First-principles data

NiPd3Zn4As4 in P-43m
functional: MACE-MPA-0 (machine-learned potential)
transverse acoustic velocity v_T in polycrystalline form: 1.343 km s⁻¹
Θ_D (elastic): 176.1 K

ordered CuIn₀.₅Al₀.₅O₂ in P2/m, no. 10
functional: DFT (LDA)
transverse acoustic velocity v_T in polycrystalline form: 3.090 km s⁻¹
Θ_D (elastic): 459.4 K

ordered Ge₀.₁₂₅Si₀.₈₇₅ in Pmm2, no. 25
functional: DFT (PBEsol)
transverse acoustic velocity v_T in polycrystalline form: 4.699 km s⁻¹
Θ_D (elastic): 567.3 K

Na3LiSr2O4 in Cm
functional: DFT (PBEsol)
transverse acoustic velocity v_T in polycrystalline form: 3.327 km s⁻¹
Θ_D (elastic): 450.7 K

ordered Cd₀.₂₅Zn₀.₇₅Se₀.₂₅S₀.₇₅ in Amm2, no. 38
functional: DFT (PBEsol)
transverse acoustic velocity v_T in polycrystalline form: 2.389 km s⁻¹
Θ_D (elastic): 287.7 K

Sc3InY2N6 in Pmmm
functional: DFT (PBEsol)
transverse acoustic velocity v_T in polycrystalline form: 4.659 km s⁻¹
Θ_D (elastic): 661.7 K

ordered Ba₀.₂Sr₀.₈O in C2/m, no. 12
functional: DFT (PBEsol)
transverse acoustic velocity v_T in polycrystalline form: 3.164 km s⁻¹
Θ_D (elastic): 401.6 K

ordered Zn₂Sn₀.₅Ge₀.₅O₄ in C2/m, no. 12
functional: MACE-MPA-0 (machine-learned potential)
transverse acoustic velocity v_T in polycrystalline form: 2.847 km s⁻¹
Θ_D (elastic): 421.0 K

Mg₄ZnCdO₆ in C2/m, no. 12
functional: SevenNet-0+D3(BJ) (machine-learned potential)
transverse acoustic velocity v_T in polycrystalline form: 3.788 km s⁻¹
Θ_D (elastic): 581.4 K

MgHg₂BeZn₂S₆ in Cm, no. 8
functional: SevenNet-0 (machine-learned potential)
transverse acoustic velocity v_T in polycrystalline form: 2.148 km s⁻¹
Θ_D (elastic): 257.1 K

Be2Zn2SeS3 in Cm
functional: PET-MAD-S 1.6+D3(BJ) (machine-learned potential)
transverse acoustic velocity v_T in polycrystalline form: 3.487 km s⁻¹
Θ_D (elastic): 446.3 K

Y₆Ag₃AuIn₂ in I4mm, no. 107
functional: SevenNet-0 (machine-learned potential)
transverse acoustic velocity v_T in polycrystalline form: 1.249 km s⁻¹
Θ_D (elastic): 144.1 K

Zr₄C₃P in Pm-3m, no. 221
functional: PET-OMAD-S (machine-learned potential)
transverse acoustic velocity v_T in polycrystalline form: 4.363 km s⁻¹
Θ_D (elastic): 597.7 K

BeZn3Se2Te2 in Pmm2
functional: DFT (PBEsol)
transverse acoustic velocity v_T in polycrystalline form: 2.321 km s⁻¹
Θ_D (elastic): 268.8 K

ordered PbHf₀.₅Ti₀.₅O₃ in Imm2, no. 44
functional: HISS+SOC
transverse acoustic velocity v_T in polycrystalline form: 2.605 km s⁻¹
Θ_D (elastic): 360.4 K

RbKPdBr3Cl in Pm
functional: PET-MAD-S 1.6 (machine-learned potential)
transverse acoustic velocity v_T in polycrystalline form: 1.489 km s⁻¹
Θ_D (elastic): 151.4 K